{"compound": "BaMgPdAl (112̄0) surface", "space_group": "R3m, #160", "system": "film 4.5 angstroms in thickness", "method": "mBEEF", "work function Φ [eV]": 3.2}
{"compound": "W₂IrRh₅", "space_group": "Amm2, #38", "method": "HSE", "calculated electronic band gap [eV]": 0.0}
{"compound": "tantalum pentoxide", "space_group": "Cmmm, #65", "system": "Sb_Ta, 1 in every 8 substituted", "method": "GGA-PBEsol", "calculated largest gap near E_F [eV]": 2.380, "calculated energy gap between occupied and unoccupied states [eV]": 2.380, "experiment": "Ta2O5 (phase not stated): band gap = 4.0 eV (n-type)"}
{"compound": "Hf₅Ru₄Ni (110) surface", "space_group": "P4/mmm, #123", "system": "film 6.8 angstroms in thickness", "method": "HSE", "calculated electronic band gap [eV]": 0.0}
{"compound": "MgTi₃O₆", "system": "(112̄0) surface slab, approximately 8 Å thick, indexed in the unit cell of the ordered structure", "method": "HISS", "ionization energy [eV]": 4.7}
{"compound": "NaCl-type gallium phosphide (001) surface", "system": "film 5.1 angstroms in thickness", "method": "r²SCAN", "work function Φ [eV]": 5.4, "experiment": "GaP (F-43m): work function = 4.8 eV"}
{"compound": "3R β-CuCNS", "space_group": "R3m, #160", "system": "Fe_Cu, 1 in every 8 substituted", "method": "GGA-PBEsol", "substitution energy E_sub [eV]": 0.9}
{"compound": "Nb₈Pd (001) surface", "space_group": "Fmmm, #69", "system": "film 20.6 angstroms in thickness", "method": "GGA-PBEsol", "D(E) averaged from about 0.2 eV below to about 0.2 eV above E_F [states/eV per atom]": 1.042}
{"compound": "SrIrZn2", "space_group": "P63/mmc", "system": "Al substituting for Zn, 1 in 16", "method": "PET-OMat-S (machine-learned potential)", "substitution energy E_sub [eV]": -0.8}
{"compound": "AgZnGaTe₃ (010) surface", "space_group": "Cm, #8", "system": "film 6.5 angstroms in thickness", "method": "HSE12", "ionization energy [eV]": 5.8}
{"compound": "Cd₆ZnS₇", "space_group": "I4̄m2, #119", "system": "V_S× (site 1 of 4), 28-atom host supercell", "method": "v2-sregTM", "calculated largest gap near E_F [eV]": 1.096, "calculated energy gap between occupied and unoccupied states [eV]": 1.096}
{"compound": "Ba₃InS₄Cl", "space_group": "I4/mcm, #140", "system": "Liᵢ×, 36-atom host supercell", "method": "r²SCAN", "total spin magnetic moment of the cell [μ_B]": 1, "maximum spin magnetic moment on a single atom [μ_B]": 0.154}
{"compound": "Ti₂MoBi", "space_group": "P4/mmm, #123", "system": "V_Bi×, 32-atom host supercell", "method": "r²SCAN", "D(E) averaged from about 0.4 eV below to about 0.4 eV above E_F [states/eV per atom]": 0.659}
{"compound": "SrCu₇O₁₂", "space_group": "Im3̄, #204", "system": "C_O, 1 in every 24 substituted", "method": "GGA-PBEsol", "remark": "doubtful", "substitution energy E_sub [eV]": 2.4}
{"compound": "HfZrTi₂As₂", "space_group": "I4mm, #107", "method": "GGA-PBEsol", "lowest zone-center optical phonon frequency (negative if imaginary) [cm⁻¹]": 105.9}
{"compound": "CsRbAg6Te4", "space_group": "C2/m", "method": "r²SCAN", "incompressibility [GPa]": 12}